Calculated properties

F6HgKLiRb (F-43m) was studied in LDA (remark: doubtful: it includes the strain energy of another functional's geometry), where its ΔE_mix vs. Fm-3m Rb2LiHgF6 and Fm-3m K2LiHgF6 equals 1.308 meV atom⁻¹.